La3Y5S8 (R-3m), Te substituting for S (next to 2 La and 4 Y), 1 in 16 by r2SCAN+SOC -> density of states within about 0.4 eV of the Fermi level 0.462 states/eV per atom
OSc₃Zn (Pm-3m, No. 221) by HSE06 -> density of states within about 0.4 eV of the Fermi level 0.355 states/eV per atom
La8P3NS3 (R-3m) by r2SCAN -> density of states within about 0.4 eV of the Fermi level 0.597 states/eV per atom
Ta4ReWMn2 (Pmm2) by TPSS -> density of states within about 0.4 eV of the Fermi level 0.480 states/eV per atom
Ag₂Au₇In₂ (C2/m, No. 12) by r2SCAN -> density of states within about 0.4 eV of the Fermi level 0.296 states/eV per atom
Au₃Sb₂ (Ibam, No. 72), tin at the antimony position, on 1 of 12 sublattice sites by r2SCAN -> density of states within about 0.4 eV of the Fermi level 0.387 states/eV per atom
Pd₂SeSn₂Te₇ (P1, No. 1) by MS-B86bl -> density of states within about 0.4 eV of the Fermi level 0.441 states/eV per atom
CoO₂Pd delafossite, platinum at the palladium position, 25% Pt substitution by PBEsol -> density of states within about 0.4 eV of the Fermi level 0.287 states/eV per atom
AlMg₃Sr₄ (P4/mmm, No. 123), neutral magnesium-on-strontium antisite (8-fold site), calculated in a cell of 32 atoms by r2SCAN -> density of states within about 0.4 eV of the Fermi level 0.754 states/eV per atom
A15 SnTa₃, tungsten at the tin position, on 1 of 8 sublattice sites by PBEsol -> density of states within about 0.4 eV of the Fermi level 0.914 states/eV per atom
VPt3Te8 (P-3m1), neutral Pt vacancy (site 2 of 2), 36-atom cell by TASK -> density of states within about 0.4 eV of the Fermi level 0.534 states/eV per atom, spin polarisation near the Fermi level 31.09 %, net spin moment of the cell 5.137 μB, largest spin moment on one atom 2.379 μB
GaPd₂RhSc₄ (R-3m, No. 166) by r2SCAN -> density of states within about 0.4 eV of the Fermi level 0.552 states/eV per atom
AuBi₂Pd₃Sb₆ (R-3, No. 148), lead at the bismuth position, on 1 of 8 sublattice sites by HSE06 -> density of states within about 0.4 eV of the Fermi level 0.351 states/eV per atom
Ba₄O₆Rh (I4/mmm, No. 139), lanthanum at the barium position (6-fold site), on 1 of 12 sublattice sites by HSE06 -> density of states within about 0.4 eV of the Fermi level 0.229 states/eV per atom
AgMo₃ (Cmmm, No. 65), neutral silver vacancy, calculated in a cell of 36 atoms by SOGGA -> density of states within about 0.4 eV of the Fermi level 0.727 states/eV per atom
Ba₂Ir₂SiSn (P4mm, No. 99), germanium at the tin position, on 1 of 4 sublattice sites by r2SCAN -> density of states within about 0.4 eV of the Fermi level 0.557 states/eV per atom